CuPt-ordered In2AsSb / WC (remark: doubtful) / density of states within about 0.2 eV of the Fermi level: 0.033 states/eV per atom
SbGaSe2Te in No. 12 / LDA / density of states within about 0.2 eV of the Fermi level: 0.318 states/eV per atom
TiZrTe4 in No. 10 / LDA (remark: doubtful: the k-mesh, or the interpolation on it, may be too coarse) / density of states within about 0.2 eV of the Fermi level: 0.388 states/eV per atom
Li3Cd(110) in No. 225, 7.0 Å slab / LDA / density of states within about 0.2 eV of the Fermi level: 0.551 states/eV per atom
CoNiSi2(010) in No. 31, 5.1 Å slab / r²SCAN / density of states within about 0.2 eV of the Fermi level: 0.850 states/eV per atom
TiSTe in P3m1 / GGA-PBE / density of states within about 0.2 eV of the Fermi level: 0.414 states/eV per atom / mean Fermi velocity: 3.343 10⁵ m/s
Co2AsI(11-20) in No. 187, 9.0 Å slab / GGA-PBE / density of states within about 0.2 eV of the Fermi level: 1.018 states/eV per atom
SnCuO2 in No. 99 / vdW-DF-cx / density of states within about 0.2 eV of the Fermi level: 0.464 states/eV per atom / mean Fermi velocity: 3.317 10⁵ m/s
In2PAs, (11-20) film, about 10 Å thick ({110} on the underlying cubic axes), with Sb for the outermost In / RPBE / density of states within about 0.2 eV of the Fermi level: 0.660 states/eV per atom
Ag in R-3m, (11-20) surface, 8.6 Å film / GGA-PBEsol / density of states within about 0.2 eV of the Fermi level: 0.343 states/eV per atom
FeCoAs2(100) in No. 31, 10.2 Å slab / GGA-PBEsol (remark: doubtful) / density of states within about 0.2 eV of the Fermi level: 0.898 states/eV per atom
TaGe2(0001) in No. 180, 11.2 Å slab / GGA-PBEsol / density of states within about 0.2 eV of the Fermi level: 0.712 states/eV per atom